Computed values

GW (G₀W₀@PBEsol) run on hcp Al (space group P63/mmc), +1.6% uniaxial strain along [0001] finished: mean Fermi velocity = 14.72 10⁵ m/s
WC run on Zr2MoAu (space group Fm-3m) finished: density of states within about 0.2 eV of the Fermi level = 0.793 states/eV per atom, mean Fermi velocity = 4.185 10⁵ m/s
PET-OMat-S (machine-learned potential) run on Nb2Co3Al (space group Cmmm) finished: volume = 13.5 Å³ per atom
optB88-vdW run on ordered Hf0.25Zr0.75Ga (space group Cm) finished: density of states within about 0.2 eV of the Fermi level = 0.604 states/eV per atom